Sr5Ga2Al3Sn [No. 187], neutral Ga-on-Al antisite defect (Ga_Al), relative to the pure elements, supercell of 33 atoms by DFT-r2SCAN => defect formation energy -0.19 eV
Y6Ge3Se2Te [No. 12], neutral vacant Se site (Va_Se), relative to the pure elements, supercell of 36 atoms by r2SCAN+D3(BJ)-ATM (remark: doubtful: it includes the strain energy of another functional's geometry) => defect formation energy 5.12 eV
Pd7Ag6 [R-3m], neutral Ag vacancy (8-fold site), 52-atom cell, Pd-rich by PET-OMat-S (machine-learned potential) => defect formation energy 1.02 eV
Ti3Sb [I4/mmm], neutral Ti vacancy (site 2 of 2), 36-atom cell, Ti-rich by DFT-r2SCAN => defect formation energy 1.58 eV
BaSn2O3 [No. 52], neutral native Sn interstitial (Sn_i), relative to the pure elements, supercell of 24 atoms by MACE-MPA-0 (machine-learned potential) => defect formation energy 2.21 eV
Hf2TaSSe5 [No. 156], neutral vacant Se site (Va_Se) (site 5 of 5), relative to the pure elements, supercell of 36 atoms by vdW-DF2 (remark: doubtful: it includes the strain energy of another functional's geometry) => defect formation energy 3.03 eV
YAg9Bi2 [No. 12], neutral vacant Ag site (Va_Ag) (site 1 of 3), relative to the pure elements, supercell of 36 atoms by DFT (LDA) (remark: doubtful: it includes the strain energy of another functional's geometry) => defect formation energy 0.59 eV
NbCo [No. 194], neutral vacant Nb site (Va_Nb) (6-fold site), Nb-rich limit, 36-atom supercell by PET-OMAD-S (machine-learned potential) => defect formation energy 2.21 eV